First-principles data

Crystal; Space group; Functional; Result
TiNbSn; P63/mmc; r2SCAN; "real part ε_1 of the complex permittivity for 633 nm light 0.23; imaginary part of the dielectric constant at a wavelength of 633 nm 23"
CeLi2Te4Y; P2/m, monoclinic; r2SCAN+rVV10; "average Bader charge of Li 0.91 e; average Bader charge of Ce 1.68 e; average Bader charge of Y 1.87 e; average Bader charge of Te -1.34 e"
Ir8W; I4/mmm, tetragonal; r2SCAN; "elastic constant C11 697 GPa; elastic constant C12 153 GPa; elastic constant C13 258 GPa; elastic constant C33 613 GPa; elastic constant C44 277 GPa; elastic constant C66 183 GPa"
L12 HfAl3; Pm-3m; r2SCAN; "imaginary part of the dielectric constant due to interband transitions at 0.5 eV 41; imaginary part of the dielectric constant due to interband transitions at 0.75 eV 51; imaginary part of the dielectric constant due to interband transitions at 1 eV 23; imaginary part of the dielectric constant due to interband transitions at 1.25 eV 16; imaginary part of the dielectric constant due to interband transitions at 1.5 eV 12; imaginary part of the dielectric constant due to interband transitions at 2 eV 11"
La2Cu2In; Cmmm; r2SCAN; "average Bader charge of La 1.31 e; average Bader charge of Cu -0.82 e; average Bader charge of In -0.99 e"
HgPrRbTe3; Cmcm, orthorhombic; r2SCAN+rVV10; "conduction-band density-of-states effective mass 0.25 m_0; N_c at 300 K 3.2e+18 per cm³; ΔE to next CB 0.55 eV; hole effective mass m_p* 0.45 m_0; valence-band density-of-states effective mass 0.67 m_0; effective density of states for holes at T = 300 K 1.4e+19 per cm³"
IrO6SrTe; P312, trigonal; r2SCAN; bulk elastic modulus 105 GPa
CoGa2LaZn; P4/mmm, tetragonal; r2SCAN; ρλ product along the least favorable axis 163 ×10⁻¹⁶ Ω m²